Ta₅Mo₂ in R3̄m by DFT (PBEsol) (remark: without LO-TO splitting) → ω_max(Γ) 218 cm^-1
ZrPd₃ in Pm3̄m, using the TiPd₃ cell parameters by optPBE-vdW (remark: without LO-TO splitting) → ω_max(Γ) 229 cm^-1
LuMoO₄Cl in P1̄ by r2SCAN meta-GGA (remark: without LO-TO splitting) → ω_max(Γ) 969 cm^-1
CsYSeTe in R3m, using the CsAcSeTe cell parameters by r2SCAN meta-GGA (remark: without LO-TO splitting) → ω_max(Γ) 156 cm^-1
MgSe in P4₂/mnm by DFT (PBEsol) (remark: without LO-TO splitting) → ω_max(Γ) 309 cm^-1
Zn₅Cu₄ in I4/mmm, under 8 GPa by DFT (PBEsol) (remark: without LO-TO splitting) → ω_max(Γ) 228 cm^-1
cubic SrCl₂, -4.5% isotropic strain within the (001) plane by DFT (PBEsol) (remark: without LO-TO splitting) → ω_max(Γ) 215 cm^-1
Cs₂SeN₂ in R3̄m by BEEF-vdW (remark: without LO-TO splitting) → ω_max(Γ) 2258 cm^-1
Ag₃PO₄ in I4̄2m by r2SCAN meta-GGA (remark: without LO-TO splitting) → ω_max(Γ) 973 cm^-1
AgTaWMo in Cmm2 by PET-OMat-S (machine-learned potential) (remark: without LO-TO splitting) → ω_max(Γ) 199 cm^-1
Nb₅W in Cmmm by HSE06 hybrid DFT (remark: without LO-TO splitting) → ω_max(Γ) 237 cm^-1
Sc₂CH₂ in P3̄m1, +0.5% isotropic strain within the (0001) plane by PET-OMat-S (machine-learned potential) (remark: without LO-TO splitting) → ω_max(Γ) 1128 cm^-1